{"formula": "LaYAg₂ intermetallic", "sg": "Fm-3m", "case": "(110) surface, 5.2 Å thin film", "xc": "SOGGA", "mean density of states in a window of roughly ±0.2 eV centred on E_F [states/eV per atom]": 1.457}
{"formula": "magnesium rhodium cobalt antimonide Mg₂RhCoSb₂", "sg": "Ibam", "xc": "DFT-HSE06", "mean density of states in a window of roughly ±0.4 eV centred on E_F [states/eV per atom]": 0.272, "spin polarization near the Fermi level [%]": -5.47, "largest atomic spin magnetic moment [μ_B]": 1.816}
{"formula": "cerium palladium silicide CePd₂Si₂", "sg": "I4/mmm", "case": "(100) surface, 8.3 Å thin film", "xc": "PBEsol+SOC", "E_vac − E_F [eV]": 3.98}
{"formula": "tantalum niobium molybdenum carbide Ta₅Nb₂MoC₈", "sg": "C2/m", "case": "neutral Nb-on-Ta antisite (site 2 of 4), vs. pure elements, 32 atoms/cell", "xc": "DFT-HSE06", "remark": "doubtful: it includes the strain energy of another functional's geometry", "defect formation enthalpy ΔH_f [eV]": 0.04}
{"formula": "(001)-oriented orthorhombic iron tetraboride surface", "case": "4.5 Å thin film", "xc": "DFT-r2SCAN", "remark": "doubtful: it includes the strain energy of another functional's geometry", "E_surf [J/m^2]": 2.83}
{"formula": "InSbSTe2", "sg": "P1", "case": "neutral Te vacancy (site 2 of 4), 30-atom cell, from the pure elements", "xc": "DFT (LDA)", "remark": "doubtful: it includes the strain energy of another functional's geometry", "defect formation enthalpy ΔH_f [eV]": 1.19}
{"formula": "AgCd2GaTe4", "sg": "I-42m", "xc": "evGW0@r2SCAN", "calculated widest DOS gap near the Fermi level E_F [eV]": 1.265, "calculated HOMO-LUMO energy gap ΔE_HL [eV]": 1.265}
{"formula": "Zr6AlN", "sg": "R-3", "xc": "DFT-PBEsol", "mean density of states in a window of roughly ±0.2 eV centred on E_F [states/eV per atom]": 0.954}